Simulation summary

bare Ru(0001) versus methylated amorphous SiO2 (a model of SiOCH), with 2.8 Si-CH3 and 1.4 OH per nm², initial uptake of tricarbonyl(trimethylenemethane)ruthenium after the inhibitor 2,2,6,6-tetramethyl-3,5-heptanedione (enol) (100 Pa; a full layer wherever it stays), precursor at 10 Pa by transition-state theory on optB88-vdW//r²SCAN+rVV10 (no better than guessing on published processes) (remark: r2SCAN+rVV10 missed its lab check on sticking probabilities; first steps on ideal surfaces, not a film's selectivity; one patch of a glass that a learned potential made; the slab may have a lower form; this approach missed its lab check on selectivity; uptake on Ru(0001) is rough; uptake on SiOCH may be too low) -> orders of magnitude by which uptake on Ru(0001) is faster than on SiOCH at 150 °C -11.6